Computed values

trigonal PdAu2Cu9 [P-3m1, no. 164] by HSE06 → mean density of states in a window of roughly ±0.4 eV centred on EF 0.200 states/eV per atom
Zn3CdHg2Se4Te2 [Cm] by HSE06 (remark: doubtful: the gap is so narrow that the bands may be inverted) → electron band mass 0.06 m0
rhombohedral ZnPbF6 [R-3, no. 148] by r²SCAN → computed Eg 1.88 eV
beta-Y2Si2O7 [C2/m] by DD-r2SCANH → computed Eg 8.31 eV
orthorhombic Y2IrSi [Amm2, no. 38], -1% uniaxial strain parallel to [001] by r²SCAN → cell volume per atom 21.9 Å³/atom
perovskite lanthanum lutetium oxide, -1% biaxial strain parallel to (001) by HSE06 → computed minimum vertical band gap 6.315 eV; vs experiment: unstrained LaLuO3 (perovskite, Pnma): optical gap = 5.6 eV
trigonal WTiS2Se2 [P3m1, no. 156] by LDA → mean density of states in a window of roughly ±0.2 eV centred on EF 0.280 states/eV per atom
tetragonal Cd5Ag [P4/mmm, no. 123] by r²SCAN → cell volume per atom 20.6 Å³/atom
rhombohedral GdScO2 [R-3m, no. 166], at 8 GPa by r²SCAN → minimum optical phonon frequency ω_min at the Γ point (imaginary modes negative) 129.9 cm-1
orthorhombic CsPH2 [Imm2, no. 44] by PBEsol → hole eff. mass (directional harmonic avg.) 0.623 m0
hcp cadmium, -1.5% uniaxial strain parallel to [11-20] by MACE-MPA-0 (machine-learned potential) → minimum optical phonon frequency ω_min at the Γ point (imaginary modes negative) 28.35 cm-1
tetragonal YLuV2O8 [I-4, no. 82], with the lattice vectors of LuInV2O8 by HSE06 → minimum optical phonon frequency ω_min at the Γ point (imaginary modes negative) 133.8 cm-1
trigonal NaMgCuF6 [P312, no. 149] by vdW-DF-C09 → minimum optical phonon frequency ω_min at the Γ point (imaginary modes negative) 108.0 cm-1
monoclinic Rb2ThAu2S4 [C2/m, no. 12] by r²SCAN (remark: doubtful) → hole eff. mass (directional harmonic avg.) 0.506 m0
KAuF6 [R-3m] by PET-MAD-S 1.6 (machine-learned potential) (remark: without LO-TO splitting) → highest optical phonon frequency at Γ 615 cm-1
tetragonal CsKRb2Li4Te4 [I4mm, no. 107] by r2SCAN+D4 → static dielectric constant κ 8.1
tetragonal Cs2Na2Mg4As3P [I4mm, no. 107], at 2 GPa by PBEsol → cell volume per atom 25.7 Å³/atom
Ga2Al3N5 [R3m] by r²SCAN → hole eff. mass (directional harmonic avg.) 0.649 m0
tetragonal ZnCN2 (zinc cyanamide) [I-42d, no. 122] by r2SCAN+D3(BJ)-ATM → average ε∞ 3.467, static refractive index n(0) averaged over directions 1.862, birefringence Δn (ne − no) 0.445
tetragonal TiNbCoSi2 [I-4m2, no. 119], at 2.5 GPa by PBEsol+DMFT → largest long-lived d-shell local moment in the paramagnetic state 0.658 μ_B, largest instantaneous d-shell magnetic moment 1.735 μ_B, quasiparticle mass renormalization 1.590
hexagonal Ca2PtAuP2 [P-6m2, no. 187], +3% biaxial strain parallel to (001) by r²SCAN → cell volume per atom 21.2 Å³/atom
trigonal KNaAsH [P3m1, no. 156] by vdW-DF2 → hole eff. mass (directional harmonic avg.) 0.872 m0, Voigt–Reuss–Hill shear modulus 7.08 GPa, Hill-averaged Young's modulus 18.46 GPa, elastic modulus C11 37.99 GPa, elastic modulus C12 14.47 GPa
A15 trimolybdenum silicide by r²SCAN → minimum optical phonon frequency ω_min at the Γ point (imaginary modes negative) 147.4 cm-1
Zr2TaIr [P42/mmc] by PET-MAD-S 1.6 (machine-learned potential) → bulk modulus 141 GPa